First-principles data

Within DFT (PBEsol), TiCo2Al5 (P2/m) is found to have a density of states N(E) averaged over approximately E_F ± 0.2 eV of 0.618 states/eV per atom, a G_VRH of 60.29 GPa, a VRH Young's modulus of 157.3 GPa, a ν_VRH of 0.305, a polycrystalline longitudinal elastic wave velocity v_l of 6.854 km s⁻¹ and an aggregate shear-wave velocity V_S of 3.631 km s⁻¹.
ordered Hf₀.₅Zr₀.₅ZnGa₂ (I4/mmm, tetragonal) was studied in DFT (PBEsol), where its density of states N(E) averaged over approximately E_F ± 0.2 eV equals 0.259 states/eV per atom.
CoCu₃Al₆ (P3m1, trigonal) (-1.5% axial strain in the [1-100] direction) was studied in DFT (PBEsol), where its density of states N(E) averaged over approximately E_F ± 0.2 eV equals 0.193 states/eV per atom, its strain energy equals 2.022 meV/atom and its uniaxial stress (tension positive) equals -2.984 GPa.
Within r2SCAN meta-GGA, Rh₃Zn (Imm2, orthorhombic) (+0.75% (100) biaxial strain) is found to have a density of states N(E) averaged over approximately E_F ± 0.2 eV of 0.694 states/eV per atom, an average band velocity magnitude at E_F of 4.251 10⁵ m/s, a strain energy of 2.014 meV/atom and an average of the two in-plane principal stresses (tension taken as positive) of 3.274 GPa.